Simulation summary

Q: What does SevenNet-l3i5 (machine-learned potential) give for HfO8Sn2Zr [C2, #5]?
A: The G_H is 68.16 GPa, the polycrystalline Young's modulus (Hill) is 179.1 GPa, the highest Γ-point phonon frequency of the simulation cell is 687.2 cm^-1, the energy of mixing ΔE_mix (reference states: ZrSnO4 and HfSnO4, both in space group C2/c) is 0.489 meV/atom, the Hill-averaged Poisson ratio is 0.314 and the longitudinal sound speed in the polycrystalline material is 5.812 km s⁻¹.

Task: estimate the hybrid DFT (HSE06) result for BaMgSe4Zr [P4/nbm, #125] (under biaxial strain of +0.8% in the (001) plane).
Answer: lowest zone-center optical phonon frequency (negative if imaginary) 36.24 cm^-1

Q: What does r2SCAN+D3(BJ)-ATM give for F2GaO6ScSe2 [Pm, #6] (cell parameters taken from LuScSe2O6F2)?
A: The calculated minimum vertical band gap is 3.534 eV.

Q: What does WC give for SSeSn2 [Cm, #8]?
A: The calculated E_g is 0.00 eV.

Q: What does DFT (r2SCAN) give for Mg2OS [Cmmm, #65]?
A: The a is 8.186 Å, the b-axis length is 9.438 Å, the lattice parameter c is 3.591 Å, the ρ_calc is 2.315 g/cc, the average nearest-neighbor distance is 2.093 Å and the shortest O–X distance (X in the first shell) is 1.988 Å.

Q: What does EAM (force field) give for AuNi4 [C2/m, #12]?
A: The volume is 12.4 Å³ per atom.

Task: estimate the DFT (PBEsol) result for La2Ge2Se [R-3m] (at 6 GPa) (remark: without LO-TO splitting).
Answer: highest Γ-point phonon frequency 233 cm^-1

Q: What does DFT (PBEsol) give for CsF6NaSe [P312, #149]?
A: The ε(0) is 8.1.